Simulation summary

spinel ZnGa2O4 in Fd-3m, neutral O interstitial, 28-atom cell, from the pure elements by DFT (LDA) (remark: doubtful: it includes the strain energy of another functional's geometry) -> E_f 1.31 eV
Y2InN3 in I4/mmm, neutral N vacancy defect (next to 1 In and 5 Y), 30-atom cell, μi = μi(pure element) by PET-OMat-S (machine-learned potential) -> E_f 2.37 eV